| Compound | Symmetry | Case | Method | Remark | Energy of substitution [eV] |
|---|---|---|---|---|---|
| Mg3GaAlO6 | R3m | N atom occupying an O lattice site (N_{O}) (site 4 of 6), substituted fraction x = 1/24 | DFT-PBE | - | 4.3 |
| MgCdSn2O6 | R3 | V substituting for Sn (site 1 of 2), 1 in 8 | DFT-PBEsol | - | -1.5 |
| titanium nitride | I4/mmm | O atom occupying a N lattice site (O_{N}), doped at 1 in 16, biaxially strained by -1% in the (001) plane | DFT-PBEsol | - | -1.5 |
| ordered W0.5Mo0.5SeTe | P3m1 | Bi atom occupying a Te lattice site (Bi_{Te}) (site 3 of 4), substituted fraction x = 1/12 | DFT-PBE | doubtful: it includes the strain energy of another functional's geometry | 1.6 |
| Al4P2AsSb | P-42m | Ge substituting for P, 1 in 8 | DFT-PBE | - | 1.8 |
| MgCdZn4O6 | P1 | Al atom occupying a Zn lattice site (Al_{Zn}) (site 4 of 4), substituted fraction x = 1/8 | DFT-r2SCAN | - | -2.6 |
| CoNi2Si6 | Immm | Sb substituting for Si (next to 2 Co and 2 Ni), 1 in 24 | r2SCAN+SOC | doubtful: it includes the strain energy of another functional's geometry | 2.2 |
| Mg2ZrO4 | Imma | Ti atom occupying a Zr lattice site (Ti_{Zr}), substituted fraction x = 1/4 | DFT-r2SCAN | doubtful: it includes the strain energy of another functional's geometry | 0.8 |
| ordered Cd0.5Hg0.25Zn0.25Se | P1 | Ag atom occupying a Hg lattice site (Ag_{Hg}), substituted fraction x = 1/4 | PET-OMat-S (machine-learned potential) | - | 0.4 |
| TiNbInC | P-6m2 | Cl atom occupying a C lattice site (Cl_{C}), substituted fraction x = 1/8 | MACE-MPA-0 (machine-learned potential) | - | 2.5 |
| ordered Cd0.4Zn0.6Se0.6Te0.4 | Cm | Bi atom occupying a Se lattice site (Bi_{Se}) (next to 4 Zn), substituted fraction x = 1/9 | DFT-PBEsol | - | 2.2 |
| ordered Hf0.5Ti0.5O2 | P2_12_12 | Nb atom occupying a Ti lattice site (Nb_{Ti}), substituted fraction x = 1/4 | DFT-r2SCAN | doubtful | 1.6 |